DFT results

Formula & System & Method & Remark & Result \\
\hline
clean α-quartz SiO$_2$(0001) with its dangling bonds closed by Si-O-Si linkages & reaction SiH2(NEt2)2 → SiH2(NEt2)* + NEt2* (dissociative adsorption), cell area 1.44 nm² & r²SCAN+rVV10 & the saddle may be that of another motion; charges from the smooth valence density & net Bader charge of the reacting O at the TS -1.63 e; net Bader charge of the reacting N at the TS -1.52 e \\
AlN(0001), with OH on three in four of the top Al atoms and H2O on the rest & etch step *Al + *OH + HCl(g) → *Al-Cl + H2O(g) (HCl turning OH into H2O), 1.00 nm² cell & r²SCAN+rVV10 & other bonds change too; the polar slab has an unscreened field; the saddle covers only a later part of the step; the saddle may be that of another motion; the surface is metastable, as it has a lower form; charges from the smooth valence density & Bader charge on the reacting O in the TS -1.46 e; Bader charge on the reacting Cl in the TS -0.74 e; Bader charge on the reacting H in the TS 0.64 e \\
fluorinated alpha-phase Al$_2$O$_3$(0001) carrying 5.1 on-top F and 5.1 bridging F per nm² & etch step *AlF2 + HCl(g) → *AlF2-Cl + H (on 1 O) (HCl splitting its H-Cl bond), cell area 1.37 nm² & r²SCAN+rVV10 & charges from the smooth valence density & Bader charge on the reacting O in the TS -1.56 e; Bader charge on the reacting Al in the TS 2.50 e; Bader charge on the reacting Cl in the TS -0.54 e; Bader charge on the reacting H in the TS 0.47 e \\
a-HfO$_2$ surface, no adsorbates & etch step SF6(g) → F (on 1 Hf) + SF5 (on 1 Hf and 1 O) (SF6 breaking its S-F bond), 1.19 nm² supercell & r²SCAN+rVV10 & one patch of a glass that a learned potential made & Bader charge on the reacting O atom in the transition state -1.32 e; Bader charge on the reacting Hf atom in the transition state 2.75 e; Bader charge on the reacting S atom in the transition state 3.35 e; Bader charge on the reacting F atom in the transition state -0.71 e \\